Computed values

Task: estimate the r²SCAN+SOC result for a neutral missing phosphorus atom in Nb4ZnC2P (P-6m2) (32-atom simulation cell, with respect to the elemental phases) (remark: doubtful: it includes the strain energy of another functional's geometry).
Answer: defect formation enthalpy ΔH_f 3.0 eV

Task: estimate the MS0 result for a neutral missing oxygen atom (site 4 of 5) in Cs2Al2P2O9 (P-1) (45-atom simulation cell, with respect to the elemental phases) (remark: doubtful: it includes the strain energy of another functional's geometry).
Answer: defect formation enthalpy ΔH_f 4.3 eV